Calculated properties

When YInSi (Cmcm) is calculated with r2SCAN meta-GGA, the shear modulus is 22.8 GPa, the Young's modulus is 61.9 GPa, the Poisson ratio is 0.35, the density is 5.64 g/cm³, the hydrostatic bulk modulus is 69.8 GPa and the universal anisotropy index is 3.8.

When Hf2ZrCo intermetallic (P4/mmm, no. 123) is calculated with r2SCAN meta-GGA, the interband ε2 (0.5 eV) is 56, the interband ε2 (0.75 eV) is 55, the interband ε2 (1 eV) is 38, the interband ε2 (1.25 eV) is 34, the interband ε2 (1.5 eV) is 26 and the interband ε2 (2 eV) is 21.

We ran r2SCAN meta-GGA on Ag3IO6 (C2/m, no. 12) and found that its energy above hull is 53 meV/atom, its cohesive energy is 2.88 eV/atom, its density is 6.92 g/cm³ and its formation energy with spin-orbit coupling is -0.182 eV/atom.

When C9H17NO6 (P21) is calculated with r2SCAN+rVV10, the field gradient Vzz (N) is 2.56 ×10²¹ V/m², the field gradient's asymmetry (N) is 0.92, the quadrupole coupling size (N) is 1.27 MHz and the highest NQR line (N) is 1.24 MHz.

When Ta4MoC4 (tantalum molybdenum carbide) (I4/m, no. 87) is calculated with r2SCAN meta-GGA, the mean Bader basin volume (Ta) is 11.9 Å³, the mean Bader basin volume (Mo) is 15.5 Å³ and the mean Bader basin volume (C) is 11.0 Å³.

We ran r2SCAN+U on Ba2LaNpO6 (barium lanthanum neptunium oxide) (P21/c, no. 14) and found that its field gradient Vzz (Ba) is -8.72 ×10²¹ V/m², its field gradient's asymmetry (Ba) is 0.06, its quadrupole coupling size (Ba) is 49.8 MHz, its highest NQR line (Ba) is 24.9 MHz, its field gradient Vzz (La) is 3.73 ×10²¹ V/m² and its field gradient's asymmetry (La) is 0.07.

When CsK2PbCl5 (cesium potassium lead chloride) (Immm, no. 71) is calculated with r2SCAN+rVV10, the electrons per atom (filled shells, Cs 5p) is 6.0, the band centre from the valence band top (filled shells, Cs 5p) is -7.80 eV, the electrons per atom (filled shells, K 3p) is 6.0, the band centre from the valence band top (filled shells, K 3p) is -12.70 eV, the electrons per atom (filled shells, Pb 6s) is 1.9 and the band centre from the valence band top (filled shells, Pb 6s) is -6.09 eV.

When ReClF3 (P-1, no. 2) is calculated with r2SCAN+rVV10, the formation energy is -1.93 eV/atom.

We ran r2SCAN+U on Ca2Mo3O8 (calcium molybdenum oxide) (P-1, no. 2) and found that its gap slope with pressure is 1.5 meV/GPa, its theoretical gap slope with log volume is -0.18 eV, its theoretical least direct gap slope with log volume is 0.80 eV, its log moment slope with log volume is 0.29 and its hydrostatic bulk modulus is 123 GPa.

We ran r2SCAN meta-GGA on the 119Sn Mössbauer spectrum of MnSnVSe3 (manganese tin vanadium selenide) (Cmcm, no. 63) and found that its isomer shift against CaSnO3 or SnO2 (Sn) is 2.46 mm/s, its quadrupole splitting (Sn) is -0.90 mm/s, its field gradient Vzz (Sn) is 10.5 ×10²¹ V/m² and its field gradient's asymmetry (Sn) is 0.47.

We ran r2SCAN meta-GGA on NaSrBeF5 (sodium strontium beryllium fluoride) (C2/c, no. 15) and found that its nearest neighbours (Be–F) is 1.54 Å, its nearest neighbours (Na–F) is 2.05 Å and its nearest neighbours (Sr–F) is 2.26 Å.

We ran r2SCAN+rVV10 on Sn4SeBr6 (Cm, no. 8) and found that its energy above hull is 36 meV/atom, its cohesive energy is 3.05 eV/atom, its density is 5.09 g/cm³ and its formation energy with spin-orbit coupling is -0.721 eV/atom.